First-principles data

YMnFeSi2 (F222), at 3 GPa / SOGGA / net moment 0.5 μB per atom
YMn2SnSi (I4mm), +2% uniaxial strain along [110] / MVS / net moment 0.0 μB per atom
TiV2Ta3Ge3 (Amm2), +4.5% shear strain between [001] and [100] / PBEsol / net moment 0.2 μB per atom
MnNi10 (C2/m), +3.6% uniaxial strain along [010] / vdW-DF2 / net moment 0.8 μB per atom
Ta2WVTe8 (P3m1), +1.6% biaxial strain in the (0001) plane, other dimensions held / rev-vdW-DF2 (remark: doubtful) / net moment 0.1 μB per atom
CaSc2FeSe6 (R-3) / WC / net moment 0.4 μB per atom
γ′-Co4N / revTPSS / net moment 1.3 μB per atom
MnO4 (P2/m), spins alternating (100) planes / rev-vdW-DF2 / net moment 0.0 μB per atom
NiO (Fm-3m) / EV93 (remark: doubtful) / net moment 1.0 μB per atom
Cu2MnSbS4 (Fmm2), spins parallel / PBEsol / net moment 0.5 μB per atom
LaScRu2O6 (R3) / revTPSS / net moment 0.2 μB per atom
MnFe11Ir4 (Pm-3m) / PBEsol / net moment 2.1 μB per atom
Rb2LiCrI6 (P-3m1), -0.75% biaxial strain in the (0001) plane / HSE06 / net moment 0.3 μB per atom
Nb2MoIr3Co6 (Pmmm), +1.2% biaxial strain in the (001) plane / PBEsol / net moment 0.0 μB per atom
Fe5CoAl2 (Pbam) / r2SCAN / net moment 1.8 μB per atom
La4VP2Se (P2/m) / HSE06 (remark: not the ground state) / net moment 0.5 μB per atom
Mn2CuGa (P4/mmm) / LDA / net moment 1.1 μB per atom
Ru2Ir9Co (P4/mmm), -2.4% biaxial strain in the (001) plane / PBEsol (remark: doubtful) / net moment 0.0 μB per atom
Nb2VPt (P42/mmc), spins alternating (001) planes / r2SCAN / net moment 0.0 μB per atom
ReFe4Co4Ni (P4mm) / PBEsol / net moment 1.7 μB per atom
Co2Pd2Ni3 (Cm) / r2SCAN / net moment 1.0 μB per atom
Mn2Fe3Al4 (P-3m1), at 4 GPa / mBEEF (remark: doubtful: the cells may be in different spin or electronic states, so their differences needn't come from the stated change) / net moment 1.0 μB per atom
Sr2CrNbO6 (C2/m), spins ferromagnetic / LDA+U / net moment 0.3 μB per atom
Sr2SnIrO6 (C2/m) / HSE06 / net moment 0.1 μB per atom
Mn5B6 (Cmmm), spins ferromagnetic / PBEsol / net moment 0.7 μB per atom
NbFeBC (P4/nmm), on the lattice of HfFeBC / MS2 / net moment 0.5 μB per atom
BaAg2IrF8 (P2/m) / PBEsol / net moment 0.1 μB per atom
LaFe7O12 (Im-3) / HSE06 / net moment 0.7 μB per atom
PrAuO3 (R-3c), on the lattice of PrCuO3 / HSE06 / net moment 0.4 μB per atom
FeCo5Pd (R3m), -1.6% uniaxial strain along [11-20] / r2SCAN / net moment 1.7 μB per atom
CsCl-type CoSi (Pm-3m), -0.8% uniaxial strain along [001] / r2SCAN / net moment 0.5 μB per atom
HfPdNiGa (F-43m), on the lattice of TiPdNiGa / PBEsol / net moment 0.0 μB per atom